Crystal	Symmetry	Case	Functional	Remark	Result
Sc-Zr-Ru-Ga compound ScZrRuGa	P4mm	(110)-oriented surface, film 9.2 angstroms in thickness	DFT-PBEsol	-	surface energy γ 1.8 J m⁻²
half-Heusler lithium zinc arsenide	-	(110)-oriented surface, film 8.3 angstroms in thickness	rev-vdW-DF2	doubtful: it includes the strain energy of another functional's geometry	surface energy γ 0.6 J m⁻²
thallium cadmium indium bromide (TlCdInBr6)	-	(11-20) surface slab, roughly 10 Å in thickness, outermost Br sites occupied by Cl	DFT-PBEsol	-	EA 4.2 eV
Ag-Cu compound AgCu8	R-3	-	PET-OMAD-S (machine-learned potential)	-	V/N 12 Å³/atom
BiSbAs2	Pm	-	MS-PBEl	-	theoretical E_g 0.0 eV
zirconium tantalum silicide (Zr2Ta3Si4)	P21/c	-	DFT-PBEsol	-	V/N 16 Å³/atom
yttrium scandium indium nitride (YSc5InN7)	Cm	neutral nitrogen vacancy (V(N)) (site 2 of 7), 28-site supercell, all Δμ = 0 relative to the elemental phases	DFT-r2SCAN	-	formation energy 3.2 eV
Cr4GeSe8	F-43m	-	r²SCAN+rVV10	-	DOS near E_F (about ±0.4 eV) 0.286 states/eV per atom; spin polarization around the Fermi energy 68.38 %; highest spin magnetic moment among all atomic sites 3.008 Bohr magnetons